We ran optB88-vdW//rev-vdW-DF2 on adsorbed (CH3)2NNH2 on Ru(0001) (remark: the same calculation in rev-vdW-DF2 missed its lab check) and found that its adsorption energy E_ads (negative = bound) is -1.81 eV and its formation energy referenced to gas-phase CH4, NH3 and H2 is 1.57 eV.
When MoO2Br2 adsorbed on the Mo(321) surface precovered with 10.8 × 10^14 H atoms/cm² (periodic surface cell of 1.11 square nanometres) is calculated with rev-vdW-DF2 (remark: this method missed its lab check on clean surfaces; it may split as it lands; a ligand has nearly left the adsorbed molecule), the adsorption energy E_ads (negative = bound) is -5.02 eV.
When 1,3-dimethylimidazol-2-ylidene adsorbed on amorphous SiO2 with 4.1 OH per nm² (associative (non-dissociative) adsorption at 0.69 nm⁻²) is calculated with HSE06-D3//r2SCAN+rVV10 (remark: the same calculation in r2SCAN+rVV10 missed its lab check; one small patch, and a learned potential made the glass; the surface is metastable, as it has a lower form; at best metastable, as a reacted form is lower in r2SCAN+rVV10), the adsorption energy (negative if bound) is -1.29 eV.
We ran rev-vdW-DF2//r2SCAN+rVV10 on Al(NMe2)3 adsorbed on amorphous HfO2 with 6.7 OH per nm² (associative (non-dissociative) adsorption at 0.84 nm⁻²) (remark: not checked against measurements; one small patch, and a learned potential made the glass; counts from the monomer, though the vapour can be largely dimers; at best metastable, as a reacted form is lower in r2SCAN+rVV10) and found that its adsorption energy (negative if bound) is -2.12 eV.
When atomic Br adsorbed on Mo/N-terminated β-Mo2N(001) is calculated with rev-vdW-DF2 (remark: this method missed its lab check), the adsorption energy E_ads (negative = bound) is -3.98 eV and the formation energy ΔE_f with respect to gaseous HBr and H2 is -2.29 eV.
We ran RPBE-D3//r2SCAN+rVV10 on SiH2Cl2 on unpassivated GaN(10-10) (associative (non-dissociative) adsorption at 1.01 nm⁻²) (remark: not checked against measurements; at best metastable, as a reacted form is lower in r2SCAN+rVV10) and found that its adsorption energy (negative if bound) is -0.56 eV.
We ran r2SCAN+rVV10 on trisilylamine adsorbed on Ge(100)-(2×1), with one H on each dimer atom (coverage 0.78 per nm², intact) (remark: not checked against measurements) and found that its adsorption energy (negative if bound) is -0.44 eV.
We ran rev-vdW-DF2 on CpH on the Ni/Si-terminated NiSi(111) surface (remark: this method missed its lab check) and found that its adsorption energy E_ads (negative = bound) is -1.98 eV and its formation energy ΔE_f with respect to gaseous CH4 and H2 is 4.02 eV.
When the Mo(CO)6 adsorption complex on an isolated two-dimensional MoS2 single layer (associative (non-dissociative) adsorption at 0.72 nm⁻²) is calculated with RPBE-D3//r2SCAN+rVV10 (remark: not checked against measurements), the adsorption energy (negative if bound) is -0.42 eV.
We ran optB88-vdW//rev-vdW-DF2 on cyclo[CH2CH2CH2CHCH] adsorbed on Ru/Si-terminated CsCl-type RuSi(110) (remark: the same calculation in rev-vdW-DF2 missed its lab check) and found that its adsorption energy E_ads (negative = bound) is -1.02 eV and its formation energy ΔE_f with respect to gaseous CH4 and H2 is 3.78 eV.
When EtSH adsorbed on bare Ti(0001) (coverage 0.84 per nm², intact) is calculated with r2SCAN+rVV10 (remark: this method missed its lab check; the slab's magnetism is unchecked; the slab's magnetism is probably much exaggerated; at best metastable, as a reacted form is lower in r2SCAN+rVV10), the adsorption energy (negative if bound) is -1.50 eV.
We ran rev-vdW-DF2//r2SCAN+rVV10 on pyridine adsorbed on fluorinated bixbyite Y2O3(111), with 3.1 bridging F per nm² (coverage 0.52 per nm², intact) (remark: not checked against measurements) and found that its adsorption energy (negative if bound) is -1.19 eV.
When (2,4-dimethylpentadienyl)(ethylcyclopentadienyl)ruthenium adsorbed on hydroxylated anatase TiO2(001), with 4.7 terminal OH per nm² (coverage 0.78 per nm², intact) is calculated with RPBE-D3//r2SCAN+rVV10 (remark: not checked against measurements; the real surface's reconstruction is left out), the adsorption energy (negative if bound) is -1.22 eV.
We ran rev-vdW-DF2 on BiCl3 adsorbed on bare Cu(111) (coverage 1.14 per nm², intact) (remark: the same calculation in r2SCAN+rVV10 missed its lab check; at best metastable, as a reacted form is lower in r2SCAN+rVV10) and found that its adsorption energy (negative if bound) is -0.53 eV.
When AlH2(Me-amd) adsorbed on Al/Co-terminated CoAl(110) (Me-amd: N,N'-dimethylacetamidinate) is calculated with optB88-vdW//rev-vdW-DF2 (remark: the same calculation in rev-vdW-DF2 missed its lab check), the adsorption energy E_ads (negative = bound) is -3.58 eV and the formation energy (reference phases: Al(s), CH4(g), NH3(g), H2(g)) is 0.26 eV.
When SiBr4 on the 2×1 reconstructed Si(100) surface terminated by one Cl per dimer atom (associative (non-dissociative) adsorption at 0.85 nm⁻²) is calculated with rev-vdW-DF2//r2SCAN+rVV10 (remark: not checked against measurements), the adsorption energy (negative if bound) is -0.30 eV.
When SiCl4 adsorbed on bare bixbyite In2O3(111) (coverage 0.56 per nm², intact) is calculated with RPA+rSE@PBEsol//r2SCAN+rVV10 (remark: not checked against measurements; at best metastable, as a reacted form is lower in r2SCAN+rVV10), the adsorption energy (negative if bound) is -0.69 eV.
We ran optB88-vdW on clean C54-TiSi2(001) with adsorbed SiHCl3 (associative (non-dissociative) adsorption at 0.64 nm⁻²) (remark: not checked against measurements; the thin slab distorts; the surface is metastable, as it has a lower form; at best metastable, as a reacted form is lower in r2SCAN+rVV10) and found that its adsorption energy (negative if bound) is -0.85 eV.
We ran rev-vdW-DF2 on Al(N(CH3)2)2Br(ads) on aluminum/scandium-terminated Al3Sc(111) (remark: this method missed its lab check) and found that its adsorption energy E_ads (negative = bound) is -2.15 eV and its formation energy with Al(s), HBr(g), CH4(g), NH3(g) and H2(g) as reference species is 0.04 eV.
When atomic H adsorbed on Si0.5Ge0.5(100)-(2×1), with one Cl on each dimer atom (0.82 adsorbates per nm²) is calculated with HSE06-D3//r2SCAN+rVV10 (remark: not checked against measurements; one random arrangement of the alloy; a bond of the surface opens), the adsorption energy (negative if bound) is -1.44 eV and the adsorption energy relative to ½ H2 is 0.83 eV.
We ran ωB97M-V//r2SCAN+rVV10 on MgCp2 adsorbed on bare rutile SnO2(110) (associative (non-dissociative) adsorption at 0.78 nm⁻²) (remark: not checked against measurements; partly dissociated, with a bond stretched by over 18%; depends on the slab's thickness) and found that its adsorption energy (negative if bound) is -3.44 eV.
We ran vdW-DF2 on H2O2 on p(2×2)-O/Ir(111), 0.25 ML O in fcc hollows (associative (non-dissociative) adsorption at 0.98 nm⁻²) (remark: not checked against measurements; at best metastable, as a reacted form is lower in r2SCAN+rVV10) and found that its adsorption energy (negative if bound) is -0.59 eV.
We ran rev-vdW-DF2 on PF3 adsorbed on Rh(111) precovered with 6.0 O per nm² (1.01 nm² cell) (remark: this method missed its lab check on clean surfaces) and found that its adsorption energy E_ads (negative = bound) is -1.74 eV and its ΔΔE_ads vs. clean surface (positive = weaker binding) is 0.07 eV.
When dicobalt hexacarbonyl tert-butylacetylene adsorbed on amorphous InGaZnO4 with 6.9 OH per nm² (associative (non-dissociative) adsorption at 0.43 nm⁻²) is calculated with r2SCAN+rVV10 (remark: not checked against measurements; one small patch, and a learned potential made the glass; the surface is metastable, as it has a lower form), the adsorption energy (negative if bound) is -1.02 eV.
We ran RPBE//rev-vdW-DF2 on adsorbed BH2Br on W(110) (remark: the same calculation in rev-vdW-DF2 missed its lab check) and found that its adsorption energy E_ads (negative = bound) is -2.31 eV and its formation energy referenced to gas-phase BH3, HBr and H2 is -3.10 eV.
We ran rev-vdW-DF2 on TiCl4 on unpassivated TiC(100) (associative (non-dissociative) adsorption at 0.82 nm⁻²) (remark: the same calculation in r2SCAN+rVV10 missed its lab check) and found that its adsorption energy (negative if bound) is -2.81 eV.
We ran r2SCAN+rVV10 on MeCHO adsorbed on β-Si3N4(0001) with 6.0 NH2 and 6.0 NH per nm² (associative (non-dissociative) adsorption at 0.67 nm⁻²) (remark: not checked against measurements; at best metastable, as a reacted form is lower in r2SCAN+rVV10) and found that its adsorption energy (negative if bound) is -0.43 eV.
When cyclo[CH2CH2CH2CH2CH2CH2CHCH] on Si-terminated IrSi(011) (axes b < a < c) is calculated with optB88-vdW//rev-vdW-DF2 (remark: the same calculation in rev-vdW-DF2 missed its lab check), the adsorption energy E_ads (negative = bound) is -1.40 eV and the formation energy ΔE_f with respect to gaseous CH4 and H2 is 5.43 eV.
When AlMeCl2 adsorbed on bare TiN(100) (associative (non-dissociative) adsorption at 0.86 nm⁻²) is calculated with rev-vdW-DF2 (remark: the same calculation in r2SCAN+rVV10 missed its lab check; counts from the monomer, though the vapour can be largely dimers), the adsorption energy (negative if bound) is -2.36 eV.
We ran RPBE//rev-vdW-DF2 on atomic Cl adsorbed on Al-terminated θ-CuAl2(001) precovered with 8.2 Cl per nm² (periodic surface cell of 1.46 square nanometres) (remark: the same calculation in rev-vdW-DF2 missed its lab check on clean surfaces; the surface itself rearranges) and found that its adsorption energy E_ads (negative = bound) is -2.55 eV and its ΔΔE_ads vs. clean surface (positive = weaker binding) is 1.03 eV.
We ran optB88-vdW//rev-vdW-DF2 on AlH2(CH3) adsorbate on Al-terminated γ-TiAl (110) (remark: the same calculation in rev-vdW-DF2 missed its lab check) and found that its adsorption energy E_ads (negative = bound) is -1.94 eV and its formation energy relative to Al(s), CH4(g) and H2(g) is -0.54 eV.
We ran rev-vdW-DF2 on MoOCl4 on Si-terminated Mo5Si3(110) (remark: this method missed its lab check) and found that its adsorption energy E_ads (negative = bound) is -3.47 eV and its formation energy (reference phases: Mo(s), HCl(g), H2O(g), H2(g)) is -4.27 eV.